Calculated properties

PBEsol+DMFT predicts that tetragonal Pb3Fe2O4Cl2 (#139) has a calculated E_gap of 1.45 eV.

DFT-HSE06 predicts that monoclinic Bi2SO5 (#8) (at a pressure of 5 GPa) has an a-axis lattice constant of 5.799 Å, a lattice parameter b of 5.751 Å, a c lattice constant of 6.849 Å, a theoretical density of 8.239 g/cm³ and an average distance from each atom to its closest neighbor of 1.847 Å.

PBEsol+SOC predicts that tetragonal YRh2Si2 (#139) has a density of states N(E) averaged over approximately EF ± 0.4 eV of 0.433 states/eV per atom.

AM05 gives trigonal BaPb2Te3 (#164) (-1% isotropic strain within the (0001) plane) a volume of 36.3 Å³/atom.

DFT-r2SCAN gives orthorhombic Mn3Co3Al5Ge (#35) a density of states N(E) averaged over approximately EF ± 0.4 eV of 0.385 states/eV per atom, a spin polarization ratio near the Fermi energy of -20.13 % and a maximum local spin moment of 3.088 μ_B.

optPBE-vdW predicts that hexagonal VPtAl (#194) ((10-10)-layered antiferromagnetic order) has a volume of 14.7 Å³/atom.

DFT-PBEsol gives RbRaF6 (P3) a volume of 17.5 Å³/atom.

DFT-PBEsol predicts that rhombohedral BeHgZn2Se4 (#160) (with the lattice vectors of BeHgZn2S4) has a calculated direct band gap of 0.749 eV.